According to r2SCAN+rVV10, a lone Ta atom adsorbed on Al(111) with both in-plane lattice constants expanded by 3% has a d(ad–Al), shortest, most stable site of 2.49 angstrom, a height above the topmost atom of the clean surface at the most stable adsorption site of 1.31 angstrom and an absolute Hirshfeld spin moment of the adatom at its most stable site of 0.00 Bohr magnetons.